rev-vdW-DF2 gives an ordered monolayer of the aminosilane C15H35NOSi (O-H* + R-SiMe2(NMe2) → O-SiMe2R* + HNMe2, R = 11-hydroxyundecyl) on 4H-SiC(0001), with one OH on each top Si atom (2.44 molecules per nm², 1 per cell) (remark: this kind of calculation missed its lab check; on the hexagonally stacked one of this polytype's two terraces; such changes were mostly too negative; the uncoated slab has two close forms, which differ in work function) a work function change upon coating (vacuum level shift, no band bending) of 0.61 eV.
r²SCAN+rVV10 on rev-vdW-DF2 geometries gives an ordered monolayer of the alcohol C4H10O (R-OH → RO* + H*, R = butyl, H* on a surface anion) on bare rutile SnO2(110) (packing density 4.66 molecules/nm², 2 per supercell) (remark: this kind of calculation missed its lab check; sensitive to the slab's thickness; such changes were mostly too negative; protons moved, so the layer isn't quite the equation's product) a work function change upon coating (vacuum level shift, no band bending) of -2.24 eV.
rev-vdW-DF2 predicts that an ordered monolayer of the carboxylic acid C7H6O2 (R-COOH → RCOO* + H*, R = phenyl, H* on a surface anion) on bare AlN(10-10) (4.32 molecules per nm², 2 per cell) (remark: this kind of calculation missed its lab check; such changes were mostly too negative) has a work function change upon coating (vacuum level shift, no band bending) of -1.30 eV.
rev-vdW-DF2 gives an ordered monolayer of the thiol C10H5F17S (R-SH → RS* + H*, R = 1H,1H,2H,2H-perfluorodecyl, H* on a surface anion) on bare tetragonal SrTiO3(001), SrO-ended (packing density 2.2 molecules/nm², 2 per supercell) (remark: this kind of calculation missed its lab check; such changes were mostly too negative) a work function change upon coating (vacuum level shift, no band bending) of 1.85 eV.
optB88-vdW on rev-vdW-DF2 geometries gives an ordered monolayer of the silanetriol C18H40O3Si (O-H* + R-Si(OH)3 → O-Si(OH)2R* + H2O, R = octadecyl) on hydroxyl-terminated α-Al2O3(1-102) (4.1 terminal + 4.1 bridging OH per nm²) (packing density 4.11 molecules/nm², 1 per supercell) (remark: this kind of calculation missed its lab check; such changes were mostly too negative; the silanes aren't cross-linked) a work function change upon coating (vacuum level shift, no band bending) of -0.14 eV.
rev-vdW-DF2 gives an ordered monolayer of the carboxylic acid C7H6O2 (R-COOH → RCOO* + H*, R = phenyl, H* on a surface anion) on bare rutile TiO2(110) (packing density 3.49 molecules/nm², 2 per supercell) (remark: this kind of calculation missed its lab check; sensitive to the slab's thickness; such changes were mostly too negative) a work function change upon coating (vacuum level shift, no band bending) of -1.69 eV.
rev-vdW-DF2 gives an ordered monolayer of the carboxylic acid C9H18O2 (R-COOH → RCOO* + H*, R = octyl, H* on a surface anion) on clean hexagonal La2O3(0001) (packing density 3.74 molecules/nm², 2 per supercell) (remark: this kind of calculation missed its lab check; such changes were mostly too negative; includes a rearrangement of the surface) a work function change upon coating (vacuum level shift, no band bending) of -0.96 eV.
r²SCAN+rVV10 on rev-vdW-DF2 geometries gives an ordered monolayer of the carboxylic acid C12H25NO2 (R-COOH → RCOO* + ½ H2, R = 11-aminoundecyl) on clean Mo(110) (packing density 4.77 molecules/nm², 1 per supercell) (remark: this kind of calculation missed its lab check; such changes were mostly too negative; a carboxylate has bent over, and binds through its carbon too) a coating-induced work function change of -1.73 eV.